lanthanum aluminum germanide (P6/mmm, hexagonal) | r2SCAN meta-GGA | ρ_calc 5.366 g/cc | mean NN distance 2.805 Å | lattice parameter a 4.423 Å | unit cell dimension c 8.713 Å | mean bond length between the Al site and its 3 nearest neighbours 2.554 Å
Pt₂Mo (I4/mmm, tetragonal) | r2SCAN meta-GGA | ρ_calc 17.34 g/cc | mean NN distance 2.740 Å | lattice parameter a 3.356 Å | unit cell dimension c 8.264 Å | mean bond length between the Mo site and its 10 nearest neighbours 2.745 Å